Computed values

Calculations on Sc3AlInN5 (Imm2) with PW91 (remark: doubtful: it includes the strain energy of another functional's geometry) yield a mixing enthalpy with respect to Immm Sc3In2N5 and Immm Sc3Al2N5 of 37.50 meV atom⁻¹.